1. electron-impact fragmentation of InCl3(AsH3) gas into the cation InCl2(AsH3)⁺ and the atomic anion Cl⁻: B2GP-PLYP-D3(BJ)//ωB97X-D3(BJ) (remark: not checked against measurements) thermochemical threshold energy at 0 K 7.36 eV
2. CH3CCHC(CH2)O/Mo(110) adsorption system: rev-vdW-DF2 shortest bond from adsorbate C to surface Mo 2.21 Å, shortest bond from adsorbate O to surface Mo 2.13 Å, longest C-C bond length within the adsorbate 1.52 Å, C-O bond length within the adsorbate 1.37 Å
3. Au_6/Ge(100)-p(2×2), clean, asymmetric dimers, lowest-energy geometry found, no chemical reaction with the support: r²SCAN+rVV10 (remark: this method missed its lab check; may include a change of the surface itself; rests on an intact structure that is metastable against reacting with the surface) binding energy per atom against isolated adatoms (positive if bound) 0.35 eV, energy to detach one atom as an isolated adatom 0.73 eV
4. bare Ir(111), N atom (bonded to 2 C and Si, and to Ir of the surface) of intact adsorbed SiMe3(NMe2), coverage 0.98 per nm²: r²SCAN ΔSCF on r²SCAN+rVV10 geometries (remark: its lab check passed, but had no case like this) core-level N 1s binding energy (from the Fermi level, calibrated to one measured line) 399.08 eV
5. gas-phase reaction MoO2Br2 + HOSiH2OSiH2OH → MoO2(OSiH2OSiH2OH)Br + HBr, second reactant: a molecular model of a pair of neighbouring silanols; surface modeled: silica: PW6B95-D3(BJ)//ωB97X-D3(BJ) (remark: not checked against measurements; the new group bends back onto the metal, which a surface may not allow) reaction enthalpy at 298 K -8.8 kJ/mol
6. clean (10-10)-oriented slab of wurtzite ZnO, reaction Zn* + In(CH3)3(g) → [1 In in Zn's place, with 1 CH3 adsorbed]* + Zn(CH3)2(g) at a top Zn atom (originally bonded to 3 O), A = 1.34 nm² per surface cell: rev-vdW-DF2//r²SCAN+rVV10 (remark: not checked against measurements) reaction energy of the conversion -0.99 eV
7. β-Si3N4, C_Si center, charge +1, spin 1/2, about Cs symmetry, nucleus: N with 3 Si at 1.73 to 1.75 Å, 2.77 Å from the atom with the most spin, mean of 2 alike: HSE06 principal ¹⁴N hyperfine value (smallest in size) 2.59 MHz, principal ¹⁴N hyperfine value (middle in size) 2.60 MHz, principal ¹⁴N hyperfine value (largest in size) 14.3 MHz, core-polarization part of the isotropic ¹⁴N hyperfine coupling -3.71 MHz
8. compacted SiO2 glass, one HCl molecule, passing through a ring of 10 Si and 10 O at one periodic cell's bottleneck, centred 2.08 Å from the nearest atom of the undisturbed structure, closest contact 1.97 Å between H of the gas and O of the glass: transition-state theory on r²SCAN+rVV10 (remark: not checked against measurements; the glass is a bond-switching model; for the intact gas, which may also react with the glass; uncertain by an order of magnitude or more; a real film may be far more permeable) log10 of the permeability in mol/(m s Pa) (that cell's, dilute gas, 25 °C) -44.6, log10 of the permeability in mol/(m s Pa) (that cell's, dilute gas, 200 °C) -33.9, log10 of the permeability in mol/(m s Pa) (that cell's, dilute gas, 400 °C) -28.4, log10 of the permeability in mol/(m s Pa) (that cell's, dilute gas, 900 °C) -22.7
9. the gas-phase dissociative ionization e⁻ + HfCpBr2 → HfBr2 + Cp⁺ + 2 e⁻: r²SCAN-D4//ωB97X-D3(BJ) (remark: not checked against measurements) thermochemical threshold energy at 0 K 12.91 eV
10. Nb, Co_Nb center: PBEsol (remark: this method makes the host too soft in shear; this method missed its lab check) change in formation energy at a hydrostatic volume change of -1.5% -141 meV, change in formation energy at a hydrostatic volume change of +1.5% 136 meV
11. GaN in the wurtzite structure with 4.17% of its cations and 4.17% of its nitrogen atoms removed to form compensating vacancies, single-domain configuration, supercell of Ga46N46, σ_ij = 0 for all components: LDA (remark: not checked against measurements) piezoelectric constant d33 2.9 pm/V, piezoelectric constant d31 -2.3 pm/V, piezoelectric constant d15 -4.1 pm/V, piezoelectric constant d33,f of a clamped film (along c) 1.69 pm/V
12. monoclinic (P21/c) Hf0.5Zr0.5O2 with Al on 6.25% of the cation sites and compensating vacancies on 1.56% of the O sites, clamped to the polar phase's (111) plane at -1% biaxial strain, in its own lowest orientation, one quasi-random Hf15Zr15Al2O63 cell: r²SCAN+rVV10 (remark: the monoclinic phase is strongly distorted) effective coordination number of Al 4.6, mean bond length of Al 1.862 Å, effective coordination number of Hf 6.3, mean bond length of Hf 2.112 Å, effective coordination number of Zr 6.2, mean bond length of Zr 2.122 Å
13. intermetallic NiAl (Pm-3m, No. 221), vacancy-mediated sodium diffusion, substitutional on the Al site, paired with V_Al: PBEsol on r²SCAN geometries (remark: not checked against measurements; an upper bound; activation energies built on it missed their lab check) migration barrier (in all three dimensions) 2.17 eV, top of the highest hop in which the guest moves (above the lowest guest-vacancy pair) 1.19 eV
14. a free-standing (010) film of 6 cation layers cut from polar orthorhombic (Pca21) Hf0.5Zr0.5O2, polar axis c, Hf and Zr in alternate planes, with 2 H2O taken up on each face per 27 Å² cell: r²SCAN+rVV10 (remark: not checked against measurements) mean bond length in cation layer 1 (counted from the surface, mean of both faces) 2.132 Å, mean bond length in cation layer 2 (counted from the surface, mean of both faces) 2.140 Å, mean bond length in cation layer 3 (counted from the surface, mean of both faces) 2.140 Å
15. gallium arsenide GaAs (F-43m, No. 216), (110)-oriented surface, topmost As site, optimized 1×1 slab, 18.0 Å thick, cut between layers with spacing d = 2.00 Å, Ga + As termination at both top and bottom: r²SCAN outward displacement from the bulk site 0.23 Å, lateral displacement from the bulk site 0.17 Å, Bader charge -0.62 e, shortest As-Ga distance 2.425 Å
16. LaPtGa (Pnma), r2SCAN structure, axes b < a < c: HSE06 + Boltzmann transport with a constant mean free path (remark: the same calculation in r2SCAN missed its lab check; the mean Hall coefficient's sign depends on the scattering that is assumed) ordinary weak-field Hall coefficient at 295 K (negative if electron-like) (field along a) 0.110 ×10⁻¹⁰ m³/C, ordinary weak-field Hall coefficient at 295 K (negative if electron-like) (field along b) -3.79 ×10⁻¹⁰ m³/C, ordinary weak-field Hall coefficient at 295 K (negative if electron-like) (field along c) -1.25 ×10⁻¹⁰ m³/C, ordinary weak-field Hall coefficient at 295 K (negative if electron-like) (averaged over directions) -1.65 ×10⁻¹⁰ m³/C